B_i point defect near the interface of a-HfO2 on a-InGaZn4O7 (1.3 Å into the amorphous InGaZn4O7 from interface 2, bonded to 4 O at charge +3) was studied in HISS (remark: one site in one model; shallow levels aren't counted; includes a wider rearrangement of the stack), where its only stable charge state within the gap of amorphous InGaZn4O7 equals 3 e.
Within r2SCAN meta-GGA, substitutional Al on an Zn site near the amorphous Al2O3/amorphous InGaZn4O7 interface (2.4 Å into the amorphous InGaZn4O7 from interface 2, at a site bonded to 4 O) (remark: one site in one model; shallow levels aren't counted) is found to have an only stable charge state within the gap of amorphous InGaZn4O7 of 1 e.